DFT results

When a 4-atom cobalt cluster supported on the bare (10-10) surface of wurtzite ZnO (minimum-energy configuration found, non-reacted with the surface) is calculated with r2SCAN+rVV10 (remark: this method missed its lab check; rests on an intact structure that is metastable against reacting with the surface; the flat form isn't level), the −E_form per atom of the adsorbed cluster, relative to isolated adatoms (positive = stable) is 0.69 eV, the energy required to detach a single atom from the cluster onto the bare surface as an isolated adatom is 1.01 eV, the per-atom atomisation energy of the adsorbed cluster into gas-phase atoms, leaving the clean slab is 3.17 eV and the dissociation energy into adsorbed 2-atom and 2-atom clusters is 1.07 eV.
We ran rev-vdW-DF2 on a 3-atom Ru nanocluster on a bare rutile TiO2(110) support (minimum-energy configuration found, non-reacted with the surface) (remark: the same calculation in r2SCAN+rVV10 missed its lab check; the intact adatom is only metastable; depends on the slab's thickness) and found that its −E_form per atom of the adsorbed cluster, relative to isolated adatoms (positive = stable) is 1.12 eV and its energy required to detach a single atom from the cluster onto the bare surface as an isolated adatom is 1.43 eV.